Computed values

LAK on r2SCAN geometries predicts that an O atom (bonded to 2 Ga and 1 Zn; 3.69 Å from the defect) at interstitial H (charge +1; as a hydroxyl; nearest metals Ga at 2.5 Å, In at 2.7 Å, Zn at 3.0 Å, In at 3.2 Å and Ga at 3.6 Å) in a-InGaZnO$_{4}$ cooled at a rate of 270 × 10¹² K/s (remark: such values missed their lab check; a learned potential made the glass) has a ¹⁷O quadrupolar coupling constant C_Q of 4.32 MHz.
HSE06 on r2SCAN geometries gives an O atom (bonded to 3 In and 1 Zn; 3.54 Å from the defect) at interstitial H (charge -1; as H on metal; nearest metals In at 1.8 Å, In at 2.0 Å, Ga at 2.1 Å, In at 2.6 Å and In at 3.5 Å) in amorphous In-Ga-Zn-O (In:Ga:Zn = 4:2:3) (remark: such values missed their lab check; a learned potential made the glass; usually not the lowest form at this charge; the sign means little, as η is near 1) a ¹⁷O quadrupolar coupling constant C_Q of 3.06 MHz.